Simulation summary

tetragonal MoInSbO6 (space group P42nm, tetragonal) / DFT (r2SCAN) / band gap pressure coefficient -3.8 meV/GPa / calculated derivative of the band gap with respect to ln V 0.79 eV / calculated volume deformation potential of the minimum direct band gap 1.01 eV / volume dependence of the magnetic moment, ∂ln m/∂ln V 0.16 / hydrostatic bulk modulus 208 GPa
La3GdO (space group Pm-3m) / r²SCAN+rVV10 / bulk modulus 50 GPa
AgAs3O8 (space group C2/m) / DFT (r2SCAN) / hydrostatic bulk modulus 20.0 GPa
VWMoRu (space group F-43m) / DFT (r2SCAN) / μ0M 0.10 T / degree of spin polarisation at the Fermi energy 37 %
HgV4O10 (space group C2/m) / r²SCAN+U / calculated width of the forbidden gap in the insulating spin sub-band 2.39 eV
triclinic NiNb3P6O24 (space group P1, triclinic) / r²SCAN+U / K/μ 1.80 / longitudinal wave velocity 5.49 km s⁻¹ / transverse acoustic velocity 3.10 km s⁻¹ / average sound speed v_avg 3.45 km s⁻¹ / T_Debye 429 K / κ_min 1.1 W/(m·K)
tetragonal Zn5Cu4Ni (space group P4/mmm, tetragonal) / DFT (r2SCAN) / imaginary part of the dielectric constant due to interband transitions at 0.5 eV 65 / imaginary part of the dielectric constant due to interband transitions at 0.75 eV 26 / imaginary part of the dielectric constant due to interband transitions at 1 eV 15 / imaginary part of the dielectric constant due to interband transitions at 1.25 eV 8.4 / imaginary part of the dielectric constant due to interband transitions at 1.5 eV 6.1 / imaginary part of the dielectric constant due to interband transitions at 2 eV 4.8
tetragonal Al3Rh2Nb (space group P4/mmm, tetragonal) / DFT (r2SCAN) / mean Bader effective charge QB of Nb 0.01 e / mean Bader effective charge QB of Rh -2.29 e / mean Bader effective charge QB of Al 1.52 e
orthorhombic AuSmAs2 (space group Cmce, orthorhombic) / DFT (r2SCAN) / imaginary part of the dielectric constant due to interband transitions at 0.5 eV 13 / imaginary part of the dielectric constant due to interband transitions at 0.75 eV 11 / imaginary part of the dielectric constant due to interband transitions at 1 eV 13 / imaginary part of the dielectric constant due to interband transitions at 1.25 eV 18 / imaginary part of the dielectric constant due to interband transitions at 1.5 eV 22 / imaginary part of the dielectric constant due to interband transitions at 2 eV 20
trigonal magnesium alanate (space group P-3m1, trigonal) / r²SCAN+rVV10 / ⟨V_Bader⟩(Mg) 5.9 Å3 / ⟨V_Bader⟩(Al) 5.9 Å3 / ⟨V_Bader⟩(H) 14.4 Å3
cubic Al4LaSr (space group F-43m, cubic) / DFT (r2SCAN) / strontium electric field gradient (Vzz) 0.00 ×10²¹ V/m² / lanthanum electric field gradient (Vzz) 0.00 ×10²¹ V/m² / aluminum electric field gradient (Vzz) 1.20 ×10²¹ V/m² / η of the EFG at Al 0.00 / Al NQCC (absolute value) 4.25 MHz / highest nuclear quadrupole resonance frequency of aluminum 1.28 MHz
triclinic BiSmCaSrO6 (space group P-1, triclinic) / hybrid DFT (HSE06) (remark: 4f levels left out) / calculated band gap 3.6 eV